Relaxed structures from a DFT study of CoCp(CO)2 adsorbed on bare monoclinic ZrO2(-111)

They can include metastable forms and reference structures, such as a clean host or a free molecule. Learned potentials proposed many of the starting structures, and made any amorphous part.

A slab (C7CoH5O74Zr36), relaxed in r2SCAN+rVV10 with the first 36 atoms held:
123
Lattice="11.9703 0 0 -4.9808 11.1149 0 0 0 30" pbc="T T F"
O 8.003 3.232 5
O 2.352 6.937 5
O -3.298 10.642 5
O 10.682 0.442 5.446
O 5.032 4.147 5.446
O -0.619 7.852 5.446
O 4.436 0.532 5.537
O -1.214 4.237 5.537
O 5.106 7.942 5.537
O 8.232 0.659 5.926
Zr 9.528 2.347 5.899
O 2.582 4.364 5.926
Zr 3.877 6.052 5.899
O -3.069 8.069 5.926
Zr -1.773 9.757 5.899
O 1.8 2.027 6.142
O 8.12 5.732 6.142
O 2.47 9.437 6.142
Zr 3.832 2.599 6.155
Zr -1.819 6.304 6.155
Zr 4.501 10.009 6.155
Zr 6.307 0.128 6.431
Zr 0.589 0.353 6.428
Zr 0.657 3.833 6.431
Zr 6.909 4.058 6.428
Zr 6.976 7.538 6.431
Zr 1.258 7.763 6.428
O 5.876 2.143 6.948
O 0.226 5.848 6.948
O 6.546 9.553 6.948
O -0.562 2.257 7.149
O 5.758 5.962 7.149
O 0.108 9.667 7.149
O 8.593 3.098 7.498
O 2.943 6.803 7.498
O -2.708 10.508 7.498
O 3.778 2.96 8.137
O -1.876 6.658 8.137
O 4.448 10.382 8.133
O 6.696 0.217 8.512
O 1.045 3.919 8.518
O 7.364 7.626 8.507
O 0.241 0.313 8.746
O 6.562 4.011 8.733
O 0.91 7.712 8.734
Zr 5.539 2.063 9.045
Zr -0.105 5.78 9.047
Zr 6.209 9.489 9.068
O 4.25 0.47 9.195
O -1.397 4.179 9.215
O 4.918 7.879 9.174
Zr -0.285 2.304 9.336
Zr 6.048 6.005 9.279
Zr 0.399 9.706 9.288
Zr 8.617 3.621 9.504
Zr 2.973 7.317 9.512
Zr -2.686 10.987 9.498
O 9.743 1.736 9.636
O 4.098 5.425 9.608
O -1.552 9.13 9.594
Zr 2.81 3.847 9.746
Zr 8.465 0.115 9.765
Zr -2.859 7.548 9.758
O 1.804 1.878 10.062
O 8.095 5.608 10.059
O 2.448 9.295 10.06
O 7.304 1.993 10.286
O 1.652 5.684 10.296
O -3.991 9.389 10.286
O 4.564 2.932 10.668
O -1.085 6.649 10.665
O 5.187 10.308 10.665
O 6.076 6.553 11.295
O 0.438 10.232 11.307
O -0.196 2.838 11.371
O 3.267 7.341 11.647
O 8.908 3.706 11.664
O -2.361 11.057 11.659
O 8.09 0.039 11.861
O 2.464 3.739 11.852
O -3.199 7.492 11.854
Zr 1.523 1.753 12.223
O 0.185 0.206 12.309
Zr 7.667 2.074 12.335
Zr 7.732 5.585 12.359
Zr 2.042 5.758 12.374
Zr 2.135 9.241 12.358
Zr -3.606 9.484 12.423
Zr 4.513 3.309 12.649
O 6.532 3.893 12.604
Zr -1.115 7.039 12.637
O 0.916 7.556 12.645
Zr 5.187 10.76 12.695
O 5.777 1.552 12.941
Zr -1.299 3.665 12.914
O 0.136 5.193 12.935
Zr 5.135 7.299 12.894
O 6.447 8.974 12.897
Zr -0.476 10.945 12.925
O 9.554 1.682 13.091
O -1.625 9.029 13.175
O 3.313 1.745 13.331
O 3.905 5.359 13.262
O -2.348 5.513 13.324
O 3.984 9.144 13.353
O 6.642 6.383 13.801
O 1.056 10.064 13.809
O 0.407 2.385 13.94
O -3.541 10.387 14.613
C -0.51 2.161 14.889
O -1.264 3.2 15.02
C -4.501 10.915 15.072
H 3.424 10.688 15.287
Co 11.12 0.541 15.72
C 4.164 10.984 16.018
H 8.822 2.061 16.254
H 5.247 9.074 16.446
C 9.326 1.161 16.568
C 5.099 10.121 16.662
C 10.343 1.101 17.573
C 5.819 10.88 17.635
H 10.706 1.934 18.153
H 6.612 10.506 18.264

A slab (C7CoH5O74Zr36), relaxed in r2SCAN+rVV10 with the first 36 atoms held:
123
Lattice="11.9703 0 0 -4.9808 11.1149 0 0 0 30" pbc="T T F"
O 8.003 3.232 5
O 2.352 6.937 5
O -3.298 10.642 5
O 10.682 0.442 5.446
O 5.032 4.147 5.446
O -0.619 7.852 5.446
O 4.436 0.532 5.537
O -1.214 4.237 5.537
O 5.106 7.942 5.537
O 8.232 0.659 5.926
Zr 9.528 2.347 5.899
O 2.582 4.364 5.926
Zr 3.877 6.052 5.899
O -3.069 8.069 5.926
Zr -1.773 9.757 5.899
O 1.8 2.027 6.142
O 8.12 5.732 6.142
O 2.47 9.437 6.142
Zr 3.832 2.599 6.155
Zr -1.819 6.304 6.155
Zr 4.501 10.009 6.155
Zr 6.307 0.128 6.431
Zr 0.589 0.353 6.428
Zr 0.657 3.833 6.431
Zr 6.909 4.058 6.428
Zr 6.976 7.538 6.431
Zr 1.258 7.763 6.428
O 5.876 2.143 6.948
O 0.226 5.848 6.948
O 6.546 9.553 6.948
O -0.562 2.257 7.149
O 5.758 5.962 7.149
O 0.108 9.667 7.149
O 8.593 3.098 7.498
O 2.943 6.803 7.498
O -2.708 10.508 7.498
O 3.773 2.952 8.136
O -1.889 6.634 8.137
O 4.442 10.355 8.142
O 6.696 0.204 8.513
O 1.033 3.908 8.521
O 7.36 7.627 8.507
O 0.244 0.31 8.737
O 6.564 4.006 8.734
O 0.916 7.714 8.735
Zr 5.537 2.069 9.048
Zr 6.208 9.473 9.048
Zr -0.105 5.781 9.074
O 4.26 0.471 9.213
O 4.915 7.888 9.221
Zr -0.291 2.293 9.33
O -1.386 4.169 9.292
Zr 6.052 6.003 9.278
Zr 0.397 9.694 9.289
Zr 8.611 3.596 9.51
Zr 2.957 7.291 9.54
Zr -2.68 11 9.478
O 9.719 1.716 9.568
O 4.104 5.429 9.589
O -1.571 9.149 9.559
Zr 2.805 3.865 9.748
Zr 8.449 0.115 9.759
Zr -2.842 7.542 9.761
O 1.794 1.888 10.066
O 8.099 5.588 10.074
O 2.455 9.284 10.089
O 7.293 1.969 10.3
O 1.657 5.678 10.297
O -4.004 9.398 10.295
O -1.082 6.742 10.633
O 4.573 2.947 10.662
O 5.264 10.389 10.673
O 6.073 6.543 11.285
O 0.405 10.155 11.323
O -0.295 2.583 11.412
O -2.41 11.063 11.619
O 8.915 3.602 11.657
O 3.214 7.308 11.701
O 2.458 3.718 11.827
O 8.114 0.029 11.859
O -3.184 7.482 11.863
Zr 1.539 1.754 12.222
Zr 7.67 2.024 12.378
Zr 7.705 5.556 12.352
Zr 2.099 9.191 12.379
Zr -3.623 9.487 12.382
O -0.05 5.143 12.514
Zr 2.002 5.689 12.498
Zr 4.52 3.301 12.645
O 6.555 3.852 12.63
Zr -1.164 6.996 12.668
O 0.883 7.503 12.717
Zr 5.192 10.708 12.653
O 0.273 0.202 12.827
O 5.777 1.519 12.925
Zr -1.337 3.602 12.911
Zr 5.11 7.25 12.885
O 6.425 8.961 12.851
Zr -0.502 10.925 12.93
O 4.04 5.326 13.153
O 9.55 1.644 13.3
O 3.319 1.714 13.333
O -2.418 5.446 13.285
O -1.763 9.126 13.264
O 3.986 9.16 13.35
O 6.648 6.387 13.792
O 1.019 10.045 13.813
O 0.617 2.823 13.878
O 1.71 4.681 14.442
C 0.743 3.893 14.665
O -0.73 6.807 15.046
C -0.719 5.702 15.449
H 11.131 1.286 15.55
H 8.81 2.636 15.682
Co -0.666 4.082 15.842
C 10.897 2.081 16.24
C 9.685 2.817 16.286
C -0.19 2.606 17.238
C 9.826 3.812 17.292
H 0.812 2.261 17.437
H 9.093 4.561 17.546
C -0.854 3.669 17.89
H -0.446 4.293 18.669
